DFT results

crystal, case, functional, remark, bonded Zn–C distance [angstrom], minimum Zn–O bond distance to the substrate [angstrom], length of the longest bond from zinc to surface oxygen [angstrom], adsorbate–substrate bond distance d(Zn–Cu) [angstrom], z coordinate relative to the highest non-hydrogen atom of the slab without adsorbate [angstrom]
clean Cu2O(111) surface, "Zn atom (in C2H5Zn; bonded to C, and to 2 O and Cu of the surface) of reacted ZnEt2 (split into C2H5Zn (on Cu and O) and C2H5O (with O from the slab, with no bond to the surface)), surface coverage 0.81 nm⁻²", r2SCAN+rVV10, "another termination may be more stable; the surface is metastable, as it has a lower form; includes a rearrangement of the slab; other products may be lower", 1.95, 1.92, 2.03, 2.60, 1.3